DFT results

According to r²SCAN+rVV10, the reaction SiH3CH3(g) → SiH2CH3* + H* (dissociative adsorption) at the two atoms of one dimer (bare Si and bare Si) on clean Si(001)-(2×1) under +1.5% biaxial strain (in-plane supercell area 2.44 nm²) (remark: not checked against measurements) has a precursor-state adsorption energy before reaction (negative = bound) of -0.58 eV and a ΔE_rxn from the separated reactants to the product of -2.38 eV.
According to r²SCAN+rVV10, the etch step (*O)3Si(OH) + HBr(g) → (*O)3SiBr + H2O(g) (HBr replacing OH) on amorphous SiO2 with 4.1 OH per nm² (at a site where one Si atom starts bonded to O at 1.59, O at 1.61, O at 1.64, O at 1.65 Å, 1.45 nm² cell) (remark: not checked against measurements; one patch of a glass that a learned potential made; one site of one small amorphous model; the surface is metastable, as it has a lower form) has an adsorption energy of the unreacted molecule (negative = exothermic) of -0.49 eV, a ΔE (separated reactants → separated products) of 0.62 eV, an energy change from the separated reactants to the products as adsorbed, desorption not included of 0.38 eV and a product desorption energy of 0.23 eV.